Simulation summary

Task: estimate the HSE06 result for Ca2TiGeO6 (I4/m) (remark: doubtful: the cell and its end members may not have kept one structure).
Answer: energy of mixing from CaTiO3 and CaGeO3 in the I4/mcm structure -21.41 meV/atom